Calculations on the recoil ejection of O from the surface of Ru(0001), with a quarter layer of O in hcp hollows (2×2) (outermost O held by 3 O-Ru bonds to the surface, knocked at 25° to the outward normal with a random open azimuth, 7.612 eV recoil, single trajectory, 1.01 nm² slab cell, 0 K) with r²SCAN molecular dynamics yield a force pulling the O back (at 6.8 fs) of 4.36 eV/Å, a force pulling the O back (at 13.69 fs) of 3.88 eV/Å, a force pulling the O back (at 25.16 fs) of 1.80 eV/Å, a force pulling the O back (at 38.81 fs) of 0.84 eV/Å and a force pulling the O back (at 59.79 fs) of 0.30 eV/Å.
Calculations on the recoil ejection of O from the surface of rearranged form of fluorinated β-Ga2O3(010), with terminal F and bridging F (kick along the outward normal to the O atom, which has 4 O-Ga bonds to the surface and lies 3.01 Å below the highest atom, 1.37 nm² cell at 0 K, one trajectory after a recoil of 11.9 eV) with r²SCAN molecular dynamics yield a force pulling the O back (at 62.15 fs) of 0.21 eV/Å, a force pulling the O back (at 74.59 fs) of 0.14 eV/Å and a force pulling the O back (at 89.99 fs) of 0.12 eV/Å.
With r²SCAN molecular dynamics, we obtain for the recoil ejection of O from the surface of (111) surface of copper, initially bare, with 9.1 oxygen atoms added per square nanometer (one trajectory with 6.88 eV imparted along the outward normal to the topmost atom, O, held to the surface by 3 O-Cu bonds, 0.66 nm² surface cell at 0 K) a force pulling the O back (at 6.1 fs) of 4.58 eV/Å, a force pulling the O back (at 13.59 fs) of 4.86 eV/Å, a force pulling the O back (at 24.32 fs) of 1.56 eV/Å, a force pulling the O back (at 35.96 fs) of 0.91 eV/Å and a force pulling the O back (at 53.2 fs) of 0.38 eV/Å.
With r²SCAN molecular dynamics, we obtain for the recoil ejection of O from the surface of pristine rutile TiO2(110) (one trajectory with 8.89 eV imparted along the outward normal to the topmost atom, O, held to the surface by 2 O-Ti bonds, 1.15 nm² surface cell at 0 K) a force pulling the O back (at 5.4 fs) of 5.98 eV/Å, a force pulling the O back (at 12.06 fs) of 4.95 eV/Å, a force pulling the O back (at 21.29 fs) of 2.52 eV/Å, a force pulling the O back (at 31.62 fs) of 1.46 eV/Å and a force pulling the O back (at 48.28 fs) of 0.59 eV/Å.
With r²SCAN molecular dynamics, we obtain for the recoil ejection of O from the surface of H-terminated Si0.5Ge0.5(100)-(2×1), one H per dimer atom, with added O at 6.5 nm⁻² (12.02 eV O recoil perpendicular to and away from the surface, site 1.21 Å below the outermost atom, 2 O–Si surface bonds, cell area 1.22 nm², 0 K, one run) a force pulling the O back (at 71.88 fs) of 0.25 eV/Å and a force pulling the O back (at 99.82 fs) of 0.11 eV/Å.